- VAu3 (P63/mmc), (10-10)-oriented surface, 9.9-Å-thick slab: MS1 (remark: not the ground state) density of states within about 0.2 eV of the Fermi level 0.554 states/eV per atom, spin polarisation near the Fermi level 23.14 %, largest spin moment on one atom 2.324 μB
- Mo2Si (I4/mcm), chromium-on-molybdenum substitution, 1 of 16 replaced: DFT-PBEsol density of states within about 0.4 eV of the Fermi level 0.761 states/eV per atom
- TiNb3Al12 (Im-3m): hybrid DFT (HSE06) (remark: doubtful: it includes the strain energy of another functional's geometry) formation energy -0.34 eV per atom
- ordered Ga0.6Al0.4P (C2), (100)-oriented surface, 8.6-Å-thick slab: DFT-PBEsol ionization potential 4.94 eV
- AlSnO3 (P-31m), (10-11)-oriented surface, 10.8-Å-thick slab: DFT-PBEsol electron affinity 5.47 eV
- ordered ZnS0.25Te0.75 (Cm): GW (G₀W₀@PBE) median energy of the optical transitions 5.538 eV
- B2 VRu (Pm-3m), copper-on-vanadium substitution, 1 of 16 replaced: DFT-PBEsol density of states within about 0.4 eV of the Fermi level 1.291 states/eV per atom
- Y3Pd (Pnma), (100)-oriented surface, 7.0-Å-thick slab: DFT (LDA) work function 2.47 eV
- ordered K1.25Li0.75O (P-43m): LAK (remark: doubtful: it includes the strain energy of another functional's geometry) energy of mixing from Li2O and K2O in the Fm-3m structure 344.4 meV/atom
- PbCdZn2Se4 (I-4): DFT (r2SCAN) mean electron effective mass 0.30 electron masses
- CaYO2Cl (C2/m), (010) surface, 7.9 Å film: hybrid DFT (HSE06) ionization potential 6.16 eV
- Ti6PdSn (Pm-3): DFT-PBEsol density of states within about 0.4 eV of the Fermi level 1.208 states/eV per atom
- FeGaAl (I4mm), neutral vacancy on the iron sublattice, 27-atom supercell, elemental reference states: AM05 (remark: doubtful: it includes the strain energy of another functional's geometry) formation energy 1.46 eV
- Pd3PtGe2 (C2/c): hybrid DFT (HSE06) (remark: doubtful: it includes the strain energy of another functional's geometry) formation energy -0.66 eV per atom
- IrGe4 (Ccce): r²SCAN+SOC density of states within about 0.2 eV of the Fermi level 0.292 states/eV per atom
- HfRuFeGa (F-43m): SOGGA density of states within about 0.2 eV of the Fermi level 1.004 states/eV per atom, mean Fermi velocity 2.155 10⁵ m/s, spin polarisation near the Fermi level -76.91 %, largest spin moment on one atom 0.852 μB